Calculated properties

Q: What does r2SCAN give for Al35AuN36 (space group P3m1)?
A: The calculated band-gap energy is 0.00 eV.

Q: What does HSE06 give for Sn7Cu2Ca6 (space group C2/m)?
A: The calculated band-gap energy is 0.00 eV.

Q: What does r2SCAN give for Pt3Li4Si (space group R32)?
A: The calculated band-gap energy is 0.00 eV.

Task: estimate the HSE06 result for BaCa7Hf12O32 (space group Cm).
Answer: calculated band-gap energy 5.82 eV

Q: What does HSE06 give for LiSnSbSe3 (space group P21/c)?
A: The calculated band-gap energy is 0.51 eV.

Task: estimate the HSE06 result for ZnBeSe2 (space group Pna21).
Answer: calculated band-gap energy 3.68 eV

Q: What does HSE06 give for CdPb2TeO6 (space group P2_1/c)?
A: The calculated band-gap energy is 3.21 eV.

Q: What does HSEsol give for ordered CdSn0.5Si0.5As2 (space group I-4)?
A: The calculated band-gap energy is 0.92 eV.

Q: What does B3LYP give for Al7Ag16SiB8NS31 (space group P1) (ISPIN = 1)?
A: The calculated band-gap energy is 3.24 eV.

Q: What does r2SCAN give for BaNb15N20 (space group Cm)?
A: The calculated band-gap energy is 0.00 eV.

Task: estimate the HSE06 result for huntite-type lanthanum ferroborate.
Answer: calculated band-gap energy 3.70 eV

Task: estimate the HSE06 result for MgAl10O16 (space group R3m).
Answer: calculated band-gap energy 6.59 eV

Q: What does r2SCANh give for Al4Ga11ScP16 (space group I-42m)?
A: The calculated band-gap energy is 2.25 eV.

Q: What does HSE06 give for Cs2Li2P2Se6 (space group P21/c)?
A: The calculated band-gap energy is 2.82 eV.

Task: estimate the HSE06 result for Ag2ZnC2O6 (space group R-3).
Answer: calculated band-gap energy 3.13 eV

Task: estimate the DD-RSH-CAM with spin-orbit coupling result for B31AsN32 (space group Imm2).
Answer: calculated band-gap energy 2.11 eV

Q: What does HSE06 give for wurtz-kesterite ZnAg2SiS4?
A: The calculated band-gap energy is 3.00 eV.
Experiment gives ZnAg2SiS4 (Pc) an optical gap of 3.28 eV.

Q: What does DD-RSH-CAM with spin-orbit coupling give for YCsSe4 (space group P4/nbm)?
A: The calculated band-gap energy is 1.65 eV.

Task: estimate the HSE06 result for V8CoMg7O16 (space group P-1).
Answer: calculated band-gap energy 1.91 eV

Task: estimate the HSE06 result for MoZrHf14O32 (space group P1).
Answer: calculated band-gap energy 3.25 eV

Task: estimate the DD-r2SCANH result for V2ErNa3O8 (space group P2_1/c) (remark: 4f levels left out).
Answer: calculated band-gap energy 6.87 eV

Q: What does HSE06 with spin-orbit coupling give for Bi2GeS4 (space group R-3m)?
A: The calculated band-gap energy is 0.74 eV.

Q: What does r2SCAN give for Ag3Ti (space group Pmmn)?
A: The calculated band-gap energy is 0.00 eV.

Task: estimate the r2SCAN+rVV10 result for NbU8Sb8Te7 (space group I4mm).
Answer: calculated band-gap energy 0.00 eV

Q: What does DD-RSH-CAM with spin-orbit coupling give for WBa2O3F4 (space group Cc)?
A: The calculated band-gap energy is 7.31 eV.

Q: What does r2SCAN give for Y3P2Te (space group P-3m1)?
A: The calculated band-gap energy is 0.00 eV.

Task: estimate the an optimally tuned hybrid with spin-orbit coupling result for YRbO2 (space group R-3m).
Answer: calculated band-gap energy 6.12 eV

Task: estimate the r2SCANh result for Al7In24SbN32 (space group P1).
Answer: calculated band-gap energy 0.86 eV

Task: estimate the r2SCAN result for Sc6PdTe2 (space group P-62m).
Answer: calculated band-gap energy 0.00 eV

Q: What does HSE06 give for barium metatantalate (space group Pbam)?
A: The calculated band-gap energy is 4.47 eV.
As measured, BaTa2O6 (orthorhombic) has a band gap of 4.1 eV.

Q: What does DD-r2SCANH with spin-orbit coupling give for SrSbO2Cl (space group Cmcm)?
A: The calculated band-gap energy is 5.30 eV.

Q: What does r2SCANh give for Cu3BSe4 (space group I-42m)?
A: The calculated band-gap energy is 0.00 eV.